{"compound": "amorphous phase of In-Ga-Zn-O with 2:3:1 cation stoichiometry", "system": "Zn atom (bonded to 3 O; to 4 O without the defect; 3.52 Å from the defect) at an O vacancy with one H 6.0 Å away (charge -1; as H on metal; the missing O was bonded to 1 In and 2 Ga; the metals nearest to the vacant site are In at 2.0 Å, Zn at 2.3 Å, Ga at 2.5 Å, Ga at 3.0 Å and In at 3.1 Å)", "method": "r2SCAN meta-GGA", "remark": "such values missed their lab check; a learned potential made the glass; it may ionize in a larger cell; metals trap two of the electrons, and in HSE06 such forms are almost never as stable as charge +1", "nuclear quadrupole coupling constant C_Q of ⁶⁷Zn [MHz]": 55.9, "electric field gradient asymmetry parameter": 0.21}